Computed values

Crystal	Symmetry	Theory	Excess enthalpy over a mechanical mixture of Cm Ga5AlSb6 and Cm Ga5AlP6 [meV per atom]
Ga5AlSbP5	Cm	PBE	39.81